DFT results

Calculations on RbNpCl6 in P-31c with HSE06 hybrid DFT yield a calculated least direct gap of 2.73 eV. With r2SCAN + SOC, we obtain for CoNiIr2 in Cm a magnetic anisotropy constant of 3.00 MJ/m³ and a magnetic anisotropy energy of 0.94 meV per magnetic atom. Calculations on trigonal NaAgGa2Cl8 in P-3, no. 147 with HSE06 hybrid DFT yield a calculated band gap of 4.49 eV. With r2SCAN+U+rVV10, we obtain for tetragonal RaFeBr4 in I4_122, no. 98 a volume of 39.2 Å³/atom. Calculations on tetragonal Rb2LiNiF6 in I4/mmm, no. 139 with r2SCAN+U yield a hole mass (in the ab plane) of 4.9 m_e and a hole mass (along c) of 1.4 m_e. With r2SCAN+rVV10, we obtain for tetragonal CsAgO in I4/mmm, no. 139 a field gradient Vzz (O) of -8.89 ×10²¹ V/m², a field gradient's asymmetry (O) of 0.13, a quadrupole coupling size (O) of 5.50 MHz and a highest NQR line (O) of 1.64 MHz. Calculations on rhombohedral Hf4ZnC2N in R-3m, no. 166 with r2SCAN meta-GGA yield an electrons per atom (filled shells, N 2p) of 4.2 and a band centre from the Fermi level (filled shells, N 2p) of -4.82 eV. With GW (G0W0@r2SCAN), we obtain for rhombohedral GaCr(BO3)2 in R-3, no. 148 a calculated least direct gap of 4.96 eV, a calculated band gap with spin-orbit coupling of 4.94 eV, a distance between the two spins' valence tops of 1.51 eV, a distance between the two spins' conduction bottoms of 0.61 eV, a quasiparticle weight at valence top of 0.74 and a quasiparticle weight at conduction bottom of 0.74.